Calculated properties

DFT (PBEsol) predicts that hexagonal LaSc3 [P-6m2] has a ρ0λ averaged over transport directions of 13.74 10⁻¹⁶ Ω m², a ρλ perpendicular to the c-axis of 14.09 10⁻¹⁶ Ω m², a product of resistivity and electron mean free path along the c direction of 13.11 10⁻¹⁶ Ω m², a ν (Hill average) of 0.293, a polycrystalline longitudinal elastic wave velocity vl of 4.209 km s⁻¹ and a transverse elastic wave velocity in the polycrystal of 2.278 km s⁻¹.
r2SCAN meta-GGA predicts that tetragonal WAgPtNi [I-4m2] (cell parameters taken from WRhPtNi) has a ρ0λ averaged over transport directions of 11.39 10⁻¹⁶ Ω m², a ρλ perpendicular to the c-axis of 9.002 10⁻¹⁶ Ω m² and a product of resistivity and electron mean free path along the c direction of 24.29 10⁻¹⁶ Ω m².
DFT (PBEsol) predicts that trigonal V2W [P-3m1] has a ρ0λ averaged over transport directions of 5.315 10⁻¹⁶ Ω m², a ρλ perpendicular to the c-axis of 5.209 10⁻¹⁶ Ω m², a product of resistivity and electron mean free path along the c direction of 5.541 10⁻¹⁶ Ω m², a ν (Hill average) of 0.379, a polycrystalline longitudinal elastic wave velocity vl of 5.308 km s⁻¹ and a transverse elastic wave velocity in the polycrystal of 2.348 km s⁻¹.
r2SCAN meta-GGA predicts that rhombohedral LiNi [R-3m] (cell parameters taken from MgNi) has a ρ0λ averaged over transport directions of 12.21 10⁻¹⁶ Ω m², a ρλ perpendicular to the c-axis of 9.118 10⁻¹⁶ Ω m² and a product of resistivity and electron mean free path along the c direction of 37.83 10⁻¹⁶ Ω m².
DFT (PBEsol) predicts that tetragonal MoPt2Cu [P4/mmm] has a ρ0λ averaged over transport directions of 8.998 10⁻¹⁶ Ω m², a ρλ perpendicular to the c-axis of 8.434 10⁻¹⁶ Ω m², a product of resistivity and electron mean free path along the c direction of 10.39 10⁻¹⁶ Ω m², a ν (Hill average) of 0.293, a polycrystalline longitudinal elastic wave velocity vl of 5.078 km s⁻¹ and a transverse elastic wave velocity in the polycrystal of 2.747 km s⁻¹.
DFT (PBEsol) gives hexagonal YAgGa [P63/mmc] a ρ0λ averaged over transport directions of 11.72 10⁻¹⁶ Ω m², a ρλ perpendicular to the c-axis of 17.17 10⁻¹⁶ Ω m², a product of resistivity and electron mean free path along the c direction of 7.167 10⁻¹⁶ Ω m², a ν (Hill average) of 0.262, a polycrystalline longitudinal elastic wave velocity vl of 4.513 km s⁻¹ and a transverse elastic wave velocity in the polycrystal of 2.562 km s⁻¹.
DFT (PBEsol) gives La2PtAu [R-3m] a ρ0λ averaged over transport directions of 16.48 10⁻¹⁶ Ω m², a ρλ perpendicular to the c-axis of 16.87 10⁻¹⁶ Ω m², a product of resistivity and electron mean free path along the c direction of 15.76 10⁻¹⁶ Ω m², a ν (Hill average) of 0.365, a polycrystalline longitudinal elastic wave velocity vl of 3.135 km s⁻¹ and a transverse elastic wave velocity in the polycrystal of 1.447 km s⁻¹.
DFT (PBEsol) gives Sc2SiTe [R3m] a ρ0λ averaged over transport directions of 32.94 10⁻¹⁶ Ω m², a ρλ perpendicular to the c-axis of 35.77 10⁻¹⁶ Ω m², a product of resistivity and electron mean free path along the c direction of 28.45 10⁻¹⁶ Ω m², a ν (Hill average) of 0.300, a polycrystalline longitudinal elastic wave velocity vl of 5.091 km s⁻¹ and a transverse elastic wave velocity in the polycrystal of 2.719 km s⁻¹.
DFT (PBEsol) gives tetragonal MgTaRh2 [P4/mmm] a ρ0λ averaged over transport directions of 8.856 10⁻¹⁶ Ω m², a ρλ perpendicular to the c-axis of 10.73 10⁻¹⁶ Ω m², a product of resistivity and electron mean free path along the c direction of 6.561 10⁻¹⁶ Ω m², a ν (Hill average) of 0.312, a polycrystalline longitudinal elastic wave velocity vl of 4.366 km s⁻¹ and a transverse elastic wave velocity in the polycrystal of 2.283 km s⁻¹.
DFT (PBEsol) predicts that cubic PdCuGa2 [Fm-3m] has a ρ0λ averaged over transport directions of 10.30 10⁻¹⁶ Ω m².
DFT (PBEsol) predicts that tetragonal ZrPt2 [I4/mmm] has a ρ0λ averaged over transport directions of 13.45 10⁻¹⁶ Ω m², a ρλ perpendicular to the c-axis of 12.07 10⁻¹⁶ Ω m², a product of resistivity and electron mean free path along the c direction of 17.45 10⁻¹⁶ Ω m² and a ν (Hill average) of 0.397.
DFT (PBEsol) gives tetragonal Ni2CuAl [P4/mmm] a ρ0λ averaged over transport directions of 18.56 10⁻¹⁶ Ω m², a ρλ perpendicular to the c-axis of 23.23 10⁻¹⁶ Ω m², a product of resistivity and electron mean free path along the c direction of 13.24 10⁻¹⁶ Ω m², a ν (Hill average) of 0.292, a polycrystalline longitudinal elastic wave velocity vl of 6.339 km s⁻¹ and a transverse elastic wave velocity in the polycrystal of 3.437 km s⁻¹.
DFT (PBEsol) gives rhombohedral BaPtGa2 [R-3m] a ρ0λ averaged over transport directions of 11.61 10⁻¹⁶ Ω m², a ρλ perpendicular to the c-axis of 9.092 10⁻¹⁶ Ω m², a product of resistivity and electron mean free path along the c direction of 26.05 10⁻¹⁶ Ω m², a ν (Hill average) of 0.313, a polycrystalline longitudinal elastic wave velocity vl of 3.549 km s⁻¹ and a transverse elastic wave velocity in the polycrystal of 1.850 km s⁻¹.
DFT (PBEsol) gives tetragonal Hf2TaRu [P4/mmm] a ρ0λ averaged over transport directions of 8.213 10⁻¹⁶ Ω m², a ρλ perpendicular to the c-axis of 6.558 10⁻¹⁶ Ω m², a product of resistivity and electron mean free path along the c direction of 16.58 10⁻¹⁶ Ω m², a ν (Hill average) of 0.300, a polycrystalline longitudinal elastic wave velocity vl of 4.367 km s⁻¹ and a transverse elastic wave velocity in the polycrystal of 2.335 km s⁻¹.
DFT (PBEsol) predicts that tetragonal Sr2MgAg [P4mm] has a ρ0λ averaged over transport directions of 21.12 10⁻¹⁶ Ω m², a ρλ perpendicular to the c-axis of 23.34 10⁻¹⁶ Ω m², a product of resistivity and electron mean free path along the c direction of 17.74 10⁻¹⁶ Ω m², a ν (Hill average) of 0.257, a polycrystalline longitudinal elastic wave velocity vl of 3.289 km s⁻¹ and a transverse elastic wave velocity in the polycrystal of 1.882 km s⁻¹.
DFT (PBEsol) gives Zr2CAs [R3m] a ρ0λ averaged over transport directions of 11.39 10⁻¹⁶ Ω m², a ρλ perpendicular to the c-axis of 11.98 10⁻¹⁶ Ω m², a product of resistivity and electron mean free path along the c direction of 10.38 10⁻¹⁶ Ω m², a ν (Hill average) of 0.330, a polycrystalline longitudinal elastic wave velocity vl of 6.043 km s⁻¹ and a transverse elastic wave velocity in the polycrystal of 3.043 km s⁻¹.